When the neutral zirconium self-interstitial (Zr_i) in Sc2ZrAl5 (#139) (32-atom cell) is calculated with r2SCAN meta-GGA, the average DOS within approximately ±0.4 eV of the Fermi level is 0.533 states/eV per atom.
When cadmium on the yttrium site (Cd_Y) (site 1 of 3) in monoclinic Y2O3 (#12) (1 in 18) is calculated with r2SCAN+rVV10, the ΔE_sub is 8.5 eV.
When Ir substituting for Rh (14-fold site) in Rh3Ga4 (R-3m) (1 in 12) is calculated with PET-MAD-S 1.6 (machine-learned potential), the ΔE_sub is 0.6 eV.
When the (110) surface plane of FePtCu2 (#99) (3.8 Å film) is calculated with DFT (PBEsol), the vacuum work function is 5.0 eV.
We ran SCAN+rVV10 on BaSr2Zn (#99) (remark: doubtful) and found that its average Fermi velocity is 2.954 10⁵ m/s.
When a neutral vacancy on the tellurium sublattice (V_Te) (next to 1 Cd, 2 Hg and 1 Zn) in ordered Cd0.125Hg0.375Zn0.5Te (#25) (32-atom cell, from the pure elements) is calculated with DFT-LDA (remark: doubtful: it includes the strain energy of another functional's geometry), the formation energy is 2.5 eV.
We ran optB86b-vdW on the (100) surface plane of ZnTiO3 (#2) (9.9 Å film) (remark: doubtful: it includes the strain energy of another functional's geometry) and found that its surface formation energy is 0.6 J m⁻².
When a neutral vacancy on the palladium sublattice (V_Pd) (8-fold site) in ordered Hf1.5Ti0.5Pd (#99) (24-atom cell) is calculated with HSE06 hybrid DFT, the average DOS within approximately ±0.4 eV of the Fermi level is 0.600 states/eV per atom.
When the (11-20) surface plane of ordered Mg0.25Cd0.75S0.5Se0.5 (#160) (4.2 Å film) is calculated with AM05 (remark: doubtful: it includes the strain energy of another functional's geometry), the surface formation energy is 0.3 J m⁻².
When Pt12HfIn7 (#156) (far pair) is calculated with optB86b-vdW, the average DOS within approximately ±0.4 eV of the Fermi level is 0.264 states/eV per atom.
We ran PET-OMAD-S (machine-learned potential) on the (110) surface plane of Ag7Cu (#123) (6.1 Å film) and found that its surface formation energy is 1.2 J m⁻².
When the (100) surface of BaSrZnP2 (Cmc21) (4.2 Å film) is calculated with sX-LDA, the ionization energy is 2.8 eV.
When Ni substituting for Cu in LaCu4Ga (F-43m) (1 in 16) is calculated with r2SCAN+rVV10, the ΔE_sub is 0.1 eV.
When the neutral platinum self-interstitial (Pt_i) in Pt5PdSe12 (#12) (36-atom cell, from the pure elements) is calculated with r2SCAN+D3(BJ), the formation energy is 1.6 eV.
We ran rigid-ion Morse (force field) on ordered Ba0.5Sr0.5TiO3 (#225) (remark: doubtful: the cell and its end members may not have kept one structure) and found that its mixing energy relative to SrTiO3 and BaTiO3 in the Pm-3m structure is 5.880 meV per atom.
When the neutral oxygen interstitial (O_i) in AgAl (#11) (32-atom cell, Ag-rich) is calculated with r2SCAN meta-GGA, the formation energy is -3.2 eV.
When neutral niobium on the tungsten site (Nb_W) in ZrNbW4 (#216) (24-atom cell) is calculated with DFT-LDA, the average DOS within approximately ±0.4 eV of the Fermi level is 0.574 states/eV per atom.
We ran vdW-DF3-opt2 on a two-dimensional structure of Hf3S4Se2 (#157) (3 layers) and found that its calculated lowest direct bandgap is 1.466 eV.
We ran r2SCAN+rVV10+SOC on the (001) surface of YAgSe2 (P212121) (13.6 Å film) and found that its ionization energy is 6.1 eV.
When iridium on the strontium site (Ir_Sr) (10-fold site) in palmierite-type Sr3V2O8 (1 in 6) is calculated with BLYP (remark: doubtful: differences from other cells or methods may come from unequal k-meshes, smearings or other settings), the maximum local spin moment is 2.240 μB.
When HfZr2NbN4 (R3m) is calculated with TM (remark: doubtful: it includes the strain energy of another functional's geometry), the ΔHf is -1.7 eV/atom.
We ran HSE06 hybrid DFT on Li substituting for Mg in MgHfZn2 (Fm-3m) (1 in 8) and found that its ΔE_sub is -0.1 eV.
We ran DFT (PBEsol) on phosphorus on the oxygen site (P_O) (site 2 of 3) in brownmillerite Ba2In2O5 (1 in 20) and found that its cell spin magnetic moment is 1 μB and its maximum local spin moment is 0.418 μB.
When KCl (Fm-3m) is measured, the bulk modulus is 17 GPa (sylvite, 298 K). When KCl is calculated with PET-OMAD-S (machine-learned potential), the bulk modulus K is 18 GPa.